Simulation summary

Crystal	Case	Functional	Remark	Result
O₂* → 2O* step on Rh(211) precovered with hexafluoroacetylacetonate (hfac) at 1.7 per nm²	1.78 nm² cell, hfac: hexafluoroacetylacetonate	harmonic transition-state theory on rev-vdW-DF2	this method missed its lab check on clean surfaces' barriers; the layer has a lower arrangement that the search missed; the search may have missed a lower arrangement of the layer	log10 of the forward rate constant in s⁻¹ (200 °C) 10.8; log10 of the forward rate constant in s⁻¹ (300 °C) 11.2; log10 of the forward rate constant in s⁻¹ (400 °C) 11.5; log10 of the backward rate constant in s⁻¹ (300 °C, per site at unit coverages) -11.4
reaction SiH4* → SiH3* + H* on Si-terminated PtSi(011) (axes b < a < c) precovered with 3.8 CH2CHCH2 per nm²	1.58 nm² of surface per periodic cell	harmonic transition-state theory on r2SCAN+rVV10//rev-vdW-DF2	the same calculation in rev-vdW-DF2 missed its lab check on clean surfaces' barriers; the barrier may be too low, as DFT didn't follow the whole path	log10 of the forward rate constant in s⁻¹ (200 °C) 4.7; log10 of the forward rate constant in s⁻¹ (300 °C) 5.7; log10 of the forward rate constant in s⁻¹ (400 °C) 6.3; log10 of the backward rate constant in s⁻¹ (300 °C, per site at unit coverages) 2.8; log10 of the reaction probability per collision from the gas (300 °C, if the layer doesn't block it) -6.1